DFT results

* dimolybdenum carbide (space group #60), V_Mo–B complex: r²SCAN (remark: not checked against measurements) log10 of the vacancy concentration per host atom required to trap 50% of the B at 100 °C -12.3, log10 of the vacancy concentration per host atom required to trap 50% of the B at 400 °C -7.1, log10 of the vacancy concentration per host atom required to trap 50% of the B at 800 °C -4.8